cubic Cs3KI4 (space group Pm-3m) by GGA-PBEsol → harmonic mean of the directional hole effective masses 1.074 m₀, modulus of rigidity (Hill average) 4.71 GPa, Young's modulus E in the Hill approximation 12.28 GPa, Γ-point frequency of the computational cell's topmost phonon branch 73.39 cm⁻¹, mixing enthalpy with respect to Fm-3m KI and Fm-3m CsI 17.46 meV/atom, Poisson's ratio (Hill) 0.304
3R-silver indium oxide by TPSS (remark: doubtful: the gap is so narrow that the bands may be inverted) → harmonic mean of the directional hole effective masses 1.452 m₀
rhombohedral boron subphosphide (B6P) (space group R-3m) by vdW-DF-C09 → harmonic mean of the directional hole effective masses 0.740 m₀
zinc blende indium(III) phosphide (space group F-43m), +0.75% equibiaxial strain in (001) by GGA-PBEsol → harmonic mean of the directional hole effective masses 0.101 m₀, strain energy 0.757 meV/atom, ⟨σ∥⟩ (tension positive) 0.652 GPa; vs measured: unstrained InP (F-43m): hole mass = 0.42 m_e (density-of-states)
zinc blende ZnS (space group F-43m), +1.5% equibiaxial strain in (001) by DFT-LDA → harmonic mean of the directional hole effective masses 0.342 m₀, strain energy 2.136 meV/atom; vs measured: unstrained ZnS (zincblende, F-43m): hole mass = 0.59 m_e (300 K)
sphalerite zinc(II) selenide, +2% uniaxial deformation along [001] by DFT-LDA → harmonic mean of the directional hole effective masses 0.195 m₀; vs measured: unstrained ZnSe (F-43m): hole mass = 0.6 m_e (density-of-states)
antifluorite dilithium selenide, +1.5% equibiaxial strain in (001) by PBE+SOC → harmonic mean of the directional hole effective masses 0.587 m₀
cubic Cs3RbF4 (space group Pm-3m) by GGA-PBEsol (remark: doubtful) → harmonic mean of the directional hole effective masses 1.728 m₀
γ-silver(I) iodide by GFN1-xTB (tight binding) → harmonic mean of the directional hole effective masses 0.631 m₀
zinc blende carborundum, at a pressure of 5 GPa by PW91 → harmonic mean of the directional hole effective masses 0.511 m₀; vs measured: SiC (3C, F-43m) at ambient pressure: hole mass = 0.45 m_e
tetragonal GaAlP2 (space group P-4m2) by r²SCAN → harmonic mean of the directional hole effective masses 0.299 m₀
cubic BAs (space group F-43m), at 3 GPa by GGA-PBEsol → harmonic mean of the directional hole effective masses 0.231 m₀
cubic barium tin oxide (space group Pm-3m), at a pressure of 5 GPa by PBE+D3(BJ)+SOC (remark: doubtful) → harmonic mean of the directional hole effective masses 0.972 m₀
defect chalcopyrite HgIn2Te4 (space group I-4) by GGA-PBE → harmonic mean of the directional hole effective masses 0.142 m₀
zinc-blende CdTe (space group F-43m), +3% uniaxial strain along [001], other dimensions held by GGA-PBE → harmonic mean of the directional hole effective masses 0.118 m₀, strain energy 4.471 meV/atom, axial stress under uniaxial loading (tensile positive) 1.335 GPa; vs measured: unstrained CdTe (zincblende, F-43m): hole mass = 0.66 m_e
tetragonal MgZnO2 (space group P4/mmm), biaxially strained by +2.4% in the (001) plane, cell otherwise fixed by GGA-PBE → harmonic mean of the directional hole effective masses 0.769 m₀
cubic Li8SeO3 (space group Pm-3m) by GGA-PBE → harmonic mean of the directional hole effective masses 0.952 m₀, modulus of rigidity (Hill average) 29.09 GPa, Young's modulus E in the Hill approximation 74.70 GPa, Γ-point frequency of the computational cell's topmost phonon branch 714.7 cm⁻¹, Poisson's ratio (Hill) 0.284, isotropic aggregate VP 6.365 km s⁻¹
trigonal CaZn2P2 (space group P-3m1), -2% uniaxial deformation along [0001] by GGA-PBEsol → harmonic mean of the directional hole effective masses 0.235 m₀, strain energy 2.868 meV/atom, axial stress under uniaxial loading (tensile positive) -2.361 GPa
wurtzite boron monophosphide (space group P63mc) by PBE+D3(BJ) → harmonic mean of the directional hole effective masses 0.367 m₀
B3 aluminium phosphide, +2% uniaxial deformation along [001] by GGA-PBEsol → harmonic mean of the directional hole effective masses 0.343 m₀, strain energy 2.139 meV/atom, axial stress under uniaxial loading (tensile positive) 1.739 GPa
tetragonal ScGaAlN3 (space group I4mm), strained +3% in shear between [110] and [001] by GGA-PBEsol → harmonic mean of the directional hole effective masses 0.331 m₀, strain energy 5.355 meV/atom, tangential stress 5.853 GPa
tetragonal Ga2AlP2Sb (space group I-4m2) by GGA-PBEsol → harmonic mean of the directional hole effective masses 0.163 m₀, modulus of rigidity (Hill average) 40.99 GPa, Young's modulus E in the Hill approximation 103.4 GPa, elastic stiffness constant C11 137.9 GPa, elastic stiffness constant C12 27.99 GPa
tetragonal B2NP (space group I-42d), biaxially strained by +1.5% in the (110) plane, cell otherwise fixed by GLLB-SC → harmonic mean of the directional hole effective masses 0.936 m₀
cubic perovskite CsHgF3 (space group Pm-3m), at 5 GPa by r²SCAN (remark: doubtful) → harmonic mean of the directional hole effective masses 0.819 m₀
rock-salt NaF (space group Fm-3m) by PBE+D3 → harmonic mean of the directional hole effective masses 2.417 m₀
sphalerite-type cadmium(II) selenide by GGA-PBE → harmonic mean of the directional hole effective masses 0.134 m₀, modulus of rigidity (Hill average) 15.00 GPa, Young's modulus E in the Hill approximation 40.51 GPa, elastic stiffness constant C11 56.62 GPa, elastic stiffness constant C12 39.24 GPa; vs measured: CdSe (F-43m): Young's modulus = 53 GPa (film, on GaSb (211)B substrate, nanoindentation); CdSe (P63mc): hole mass = 0.6 m_e (density-of-states), shear modulus = 15 GPa (polycrystal, 298 K)
rhombohedral BaSr2Al3Si3H3 (space group R3) by GGA-PBEsol → harmonic mean of the directional hole effective masses 0.797 m₀, modulus of rigidity (Hill average) 42.24 GPa, Young's modulus E in the Hill approximation 100.6 GPa, Γ-point frequency of the computational cell's topmost phonon branch 1205 cm⁻¹, mixing enthalpy with respect to P3m1 SrAlSiH and P3m1 BaAlSiH 3.020 meV/atom, Poisson's ratio (Hill) 0.191
trigonal HfSiC2 (space group P3m1) by GGA-PBEsol (remark: doubtful) → harmonic mean of the directional hole effective masses 0.976 m₀
alpha-trilithium antimonide by GGA-PBEsol → harmonic mean of the directional hole effective masses 0.439 m₀, modulus of rigidity (Hill average) 25.05 GPa, Young's modulus E in the Hill approximation 58.71 GPa, elastic stiffness constant C11 77.00 GPa, elastic stiffness constant C12 16.11 GPa, elastic stiffness constant C13 1.68 GPa
wurtzite aluminium nitride (space group P63mc), -1% equibiaxial strain in (0001) by GLLB-SC → harmonic mean of the directional hole effective masses 0.763 m₀
rhombohedral MgZnSe2 (space group R-3m) by r2SCAN+rVV10 (remark: doubtful) → harmonic mean of the directional hole effective masses 0.542 m₀
fluorite calcium difluoride, at a pressure of 8 GPa by GGA-PBEsol → harmonic mean of the directional hole effective masses 1.788 m₀